Simulation summary

We ran an estimate of Eu²⁺'s light (r2SCAN+U ΔSCF and a learned potential's force constants, scaled to measurement) on chalcopyrite CaGeN2 and found that its estimated energy of the Eu(II) 5d → 4f emission transition is 2.23 eV.
When Tl3BO3 in P63/m is calculated with r2SCAN+rVV10, the formation enthalpy is -1.46 eV/atom.
We ran hybrid DFT (HSE06) on Ba1 Cs2 Nb2 O7 in No. 12 and found that its calculated lowest direct bandgap is 3.89 eV.
We ran DFT (r2SCAN) on ilmenite-type MgTiO3 and found that its mass per unit volume is 3.90 g/cm3, its signed distance to the hull of all other phases (positive above) is -20 meV/atom and its cohesive energy (E_coh) is 6.22 eV/atom. In experiments on MgTiO3 (R-3), the density is 3.895 g/cm³ (geikielite).
We ran VASP (PBEsol with hybrid band edges) on WS2:Nb ([Nb] = 10^19.2 cm⁻³, growth temperature 1100 °C, anion share 0.8) (remark: in holes, at the solubility limit) and found that its doping limit in cm⁻³ (log10) is 20.50.
We ran VASP (RPBE) on a layer of Ag3Pd on the (111) face of silver (strain +1.5%, temperature 170 °C) and found that its ε_d − E_F is -3.55 eV, its E_exch with layer 2 (minimum) is -0.24 eV, its adsorption energy of CO is -1.02 eV, its metal–CO stretching frequency for on-top CO is 425 1/cm and its fractional coverage of CO is 0.098 ML.
We ran DFT-PBE on Al3 Ba2 Ca2 Si3 in No. 38 and found that its atomic volume is 27.1 Å3/atom.
We ran TASK on delafossite CuAlO2 in No. 166 and found that its calculated direct–fundamental bandgap difference (TASK) is 0.61 eV.
We ran HSE (25% exact exchange in Si, 33% in Ge) defect energies with mass action on Ge, doped with 10^20.33 cm⁻³ Ga, grown at 900 °C and found that its log10 p (cm^-3) is 20.33 and its μ − μ_sat is -0.309 eV.
We ran DFT (r2SCAN) on Ba2 Ni1 Si1 in No. 187 and found that its calculated energy gap is 0.00 eV.
We ran DFT-PBE on the L10 MnNi (001) surface in No. 123 and found that its surface formation energy is 2.45 J/m².
We ran r2SCAN+rVV10 on Cs3TeI in P21/m and found that its formation enthalpy is -1.39 eV/atom.
When ZnO, doped with 10^15 cm⁻³ Li, grown at 1050 °C with anion share 0.87 is calculated with HSE (33% exact exchange) defect energies in mass-action equations, the E_F(300 K) is 0.439 eV, the solid solubility as log10(atoms/cm³) is 20.19 and the μ − μ_sat is -1.39 eV.
We ran hybrid DFT (HSE06) on B2 C1 Th1 in No. 166 and found that its calculated energy gap is 0.00 eV.
When Cu1 Ni1 Th1 in No. 187 is calculated with DFT (r2SCAN), the formation enthalpy is -0.28 eV/atom.
When Si: silicon with 1 B added and 4 Si removed, in charge state −2, structure ee2568 is calculated with our DFT code (PBEsol), the E_rel (start = 0) is -0.67 eV.
We ran DFT (r2SCAN) on As1 Ni1 P1 in No. 31 (element: C) and found that its average binding energy of interstitial C is -1.62 eV/atom, its volume increase of the C-filled structure relative to the unfilled host is 16.3 % and its number of C atoms inserted per formula unit is 1.
We ran our DFT code (PBEsol) on Ge: germanium with 1 O, 2 P and 1 H added, and 2 Ge removed, in charge state +1, structure bf7f1d and found that its E_rel (start = 0) is 0.28 eV.
We ran DFT-PBE on the (111) surface of CoBe3 in Pm-3m (no spin) and found that its surface formation energy is 1.88 J/m².
We ran the study of doping limits (r2SCAN+rVV10, against HSE06's band edges) on I4 Na3 Tl1 in No. 65 and found that its n-type doping limit below the CBM is 1.55 eV and its p-type dopability limit above the valence band edge is -0.25 eV.
We ran optB86b-vdW on In3Te2Se2 in R-3m and found that its net magnetization is 0.00 μB per atom.
When the Ba1 K1 Pt2 (101) surface in No. 59 is calculated with DFT-PBE, the E_vac − E_F is 1.71 eV.
We ran VASP (PBEsol with hybrid band edges) on GaAs:Be ([Be] = 10^17.5 cm⁻³, growth temperature 750 °C, anion share 0.8) and found that its log10 p (cm^-3) is 17.45, its acceptor energy level is 0.0202 eV, its solid solubility as log10(atoms/cm³) is 19.97 and its μ − μ_sat is -1.02 eV.
When Si with 5.7×10¹⁴ cm⁻³ As at +0.08% strain is calculated with effective-mass theory with HSE06 parameters and dopant level, the binding energy is 35.5 meV and the r.m.s. radius is 3.05 nm.